First-principles data

| Crystal | System | Theory | Remark | Result |
|---|---|---|---|---|
| (101)-oriented alpha-cristobalite SiO2 with a silanol number of 4.9 OH/nm2 (all single silanols) | reaction O-Si(OEt)3* + H → O-Si(OEt)2(OCHMe)* + H2 (hydrogen abstraction by a radical; following O-H* + Si(OEt)4 → O-Si(OEt)3* + EtOH; the grafted Si is bonded to one O of the surface), 1.63 nm² cell | HSE06-D3(BJ)//r2SCAN+rVV10 | not checked against measurements | activation energy from the adsorbed state 0.19 eV; energy of the transition state with respect to the infinitely separated reactants 0.22 eV; ΔE‡_rev (adsorbed products → TS) 0.46 eV; overall activation energy (maximum energy increase from any state to any later state, including desorption) 0.22 eV |
| short-circuited Pt/o-Hf0.5Zr0.5O2/Pt heterostructure (polar Pca2_1 phase, all layers (111)-oriented) | 6 cation planes thick, ordered alloy, fcc Pt strained to fit the film, abrupt single-domain model, polarization counted from cubic fluorite, polarized from bottom to top, with one O vacancy just under cation plane 2 from the bottom (by its place in the cubic fluorite), on a site that is threefold in the bulk, one per 45 Å², neutral cell, planes counted from the interface that the polarization points away from | r2SCAN+rVV10 | not checked against measurements; an electrode reconstructed; the defect is spread over several sites | out-of-plane polar displacement of cations relative to anions in cation layer 1 -0.23 Å; out-of-plane polar displacement of cations relative to anions in cation layer 2 0.15 Å; out-of-plane polar displacement of cations relative to anions in cation layer 3 0.16 Å; out-of-plane polar displacement of cations relative to anions in cation layer 4 0.19 Å; out-of-plane polar displacement of cations relative to anions in cation layer 5 0.18 Å; out-of-plane polar displacement of cations relative to anions in cation layer 6 0.25 Å |
| gaseous NiCl2(C2H4) | name: dichloro(ethylene)nickel | B2GP-PLYP-D3(BJ)//ωB97X-D3(BJ) | the singlet is spin-contaminated, so the true gap may differ much | E_el(S = 0) − E_el(S = 1) 0.55 eV |
| gaseous SiS2⁻ | doublet, anion of: silicon disulfide | ωB97X-D3(BJ) | - | center–ligand internuclear distance R(Si–S) 1.999 Å; ∠S–Si–S 134 degrees |
| otherwise hydrogen-covered silicon (001)-(2×1) surface | reaction SiCl3* + H* → SiCl2* + HCl(g) (elimination from an adsorbed fragment; the group's Cl leaves with the other site's H) at neighbouring atoms of two dimers in one row (Si-SiCl3 and Si-H), 2.36 nm² cell | transition-state theory on RPBE//r2SCAN+rVV10 | not checked against measurements; a lower path may exist; the products lie above the transition state | log10(k/s⁻¹) at 400 °C -7.8; log10(k/s⁻¹) at 600 °C -2.7; log10(k/s⁻¹) at 800 °C 0.6; log10(k/s⁻¹) at 1000 °C 2.8 |
| Ge(100)-(2×1), with one H on each dimer atom | reaction Ge-H* + Hf(NEtMe)4 → Ge-Hf(NEtMe)3* + HNEtMe (ligand exchange on a hydrogen-ended surface), 1.28 nm² cell | r2SCAN+rVV10 | - | TS distance between the H and N atoms that become bonded 1.47 Å; TS distance between the Hf and Ge atoms that become bonded 4.51 Å; TS bond length of the Ge–H bond that is cleaved 1.74 Å; TS bond length of the Hf–N bond that is cleaved 2.15 Å; lower bound on ν_imag at the transition state 711 1/cm |
| gas-phase dissociative electron attachment e⁻ + Bi(vinyl)2 → Bi(vinyl) + C2H3⁻ | - | ωB97M-V//ωB97X-D3(BJ) | not checked against measurements | minimum energy thermochemically required for the reaction at 0 K 1.52 eV |
| gas-phase reaction CH3CH(CH3)NCHCHNC(CH2)CH3 → CH3C(CH2)NCHCHNH + CH3CHCH2 | - | ωB97M(2)//PBE0-D3(BJ) | not checked against measurements | enthalpy of reaction at 298 K 97.7 kJ mol⁻¹ |
| MoBr4(a) → MoBr3(a) + Br(a) on the Si-terminated (112) face of the tetragonal polymorph of MoSi2 | - | RPBE//rev-vdW-DF2 | this method puts whole depositions too far uphill | reaction energy for separately adsorbed reactants and products -2.21 eV |
| oxygen vacancy near the a-HfO2/a-SiO2 interface | 2.7 Å into the amorphous HfO2 from interface 1, total charge 0, reaction: the O vacancy + H2 → 2 H on its cations | HSE06 | one path at one site in one model; an end point may not be fully relaxed; the path dips below its end; not checked against measurements | final-state energy relative to the isolated neutral site and gas-phase H2 -1.11 eV |
| amorphous HfAl2O5 | reaction Hf-O + H2O → Hf-OH + H-O of one molecule with one Hf-O bond, at one 3.89 Å bond picked for a low transition state and for a low product, with the attacked Hf bonded to 6 O, and the leaving O to 1 Al and 2 Hf at angles of 64°, 67° and 134° to the bond | PBE0-D3(BJ) on r2SCAN+rVV10 geometries | the same calculation in r2SCAN+rVV10 missed its lab check on reaction energies; a learned potential made the glass; other bonds change too; the search is unsure in glasses with a metal; the molecule falls apart with next to no barrier; the attacked bond doesn't fully break; counted from a lower form of the glass | energy change on reaction, starting from the free gas and the gas-free glass (negative when favoured) -1.35 eV |
| zinc-blende GaAs | point defect F_{As}, charge +2, F relaxed off the site, no free-carrier scattering | HSE06 (partly with r2SCAN force constants) + T-matrix and Boltzmann transport | the same calculation in r2SCAN missed its lab check on dopants that give free carriers; the defect's scattering is probably a little low | critical defect concentration for a 10% drop in κ_L at 300 K 4.4e+18 cm⁻³; critical defect concentration for a 50% drop in κ_L at 300 K 6e+19 cm⁻³ |